DFT results

r²SCAN gives NaLaGe2O6 (I-42m) a volume of 10.7 Å³/atom.
r²SCAN gives a sheet of AlSe (+0.75% uniaxial strain along a shortest lattice vector) a mean electron mass of 0.34 m_e.